- Y5Pd4Cu [P4/mmm]: r2SCAN reflectance (λ = 450 nm) 32 %, reflectance (λ = 550 nm) 47 %, reflectance (λ = 633 nm) 60 %, reflectance (λ = 650 nm) 62 %
- Mg2IrSi2 [C2/m]: r2SCAN reflectance (λ = 450 nm) 46 %, reflectance (λ = 550 nm) 46 %, reflectance (λ = 633 nm) 46 %, reflectance (λ = 650 nm) 47 %
- ScHf3N2 [P-3m1]: r2SCAN reflectance (λ = 450 nm) 37 %, reflectance (λ = 550 nm) 42 %, reflectance (λ = 633 nm) 42 %, reflectance (λ = 650 nm) 40 %
- Sr3In2Sn [Cmmm]: r2SCAN reflectance (λ = 450 nm) 58 %, reflectance (λ = 550 nm) 51 %, reflectance (λ = 633 nm) 66 %, reflectance (λ = 650 nm) 67 %
- TaVMo3 [Cmcm]: r2SCAN reflectance (λ = 450 nm) 60 %, reflectance (λ = 550 nm) 60 %, reflectance (λ = 633 nm) 61 %, reflectance (λ = 650 nm) 61 %
- Y2ZnAl2 [Immm]: r2SCAN reflectance (λ = 450 nm) 44 %, reflectance (λ = 550 nm) 51 %, reflectance (λ = 633 nm) 56 %, reflectance (λ = 650 nm) 56 %
- Ti5Ta2Mo5 [C2/m]: r2SCAN reflectance (λ = 450 nm) 55 %, reflectance (λ = 550 nm) 57 %, reflectance (λ = 633 nm) 60 %, reflectance (λ = 650 nm) 60 %
- V3Mo2Fe [P4/mmm]: r2SCAN reflectance (λ = 450 nm) 57 %, reflectance (λ = 550 nm) 60 %, reflectance (λ = 633 nm) 61 %, reflectance (λ = 650 nm) 62 %
- CaYPtCu [Amm2]: r2SCAN reflectance (λ = 450 nm) 47 %, reflectance (λ = 550 nm) 50 %, reflectance (λ = 633 nm) 58 %, reflectance (λ = 650 nm) 59 %
- La8Si3Te4S [R-3m]: r2SCAN+rVV10 reflectance (λ = 450 nm) 32 %, reflectance (λ = 550 nm) 29 %, reflectance (λ = 633 nm) 30 %, reflectance (λ = 650 nm) 30 %
- B20 PtAl: r2SCAN reflectance (λ = 450 nm) 50 %, reflectance (λ = 550 nm) 48 %, reflectance (λ = 633 nm) 50 %, reflectance (λ = 650 nm) 51 %
- CaLa3Rh2Si6 [P6/mmm]: r2SCAN reflectance (λ = 450 nm) 43 %, reflectance (λ = 550 nm) 48 %, reflectance (λ = 633 nm) 44 %, reflectance (λ = 650 nm) 46 %
- TiTaCAs [P-3m1]: r2SCAN reflectance (λ = 450 nm) 47 %, reflectance (λ = 550 nm) 48 %, reflectance (λ = 633 nm) 51 %, reflectance (λ = 650 nm) 52 %
- Nd4MgIr [F-43m]: r2SCAN reflectance (λ = 450 nm) 54 %, reflectance (λ = 550 nm) 59 %, reflectance (λ = 633 nm) 57 %, reflectance (λ = 650 nm) 58 %
- Nb4NiSi [P4/mcc]: r2SCAN reflectance (λ = 450 nm) 54 %, reflectance (λ = 550 nm) 60 %, reflectance (λ = 633 nm) 59 %, reflectance (λ = 650 nm) 60 %
- Hf3Zr2Al [Cmmm]: r2SCAN reflectance (λ = 450 nm) 54 %, reflectance (λ = 550 nm) 56 %, reflectance (λ = 633 nm) 58 %, reflectance (λ = 650 nm) 60 %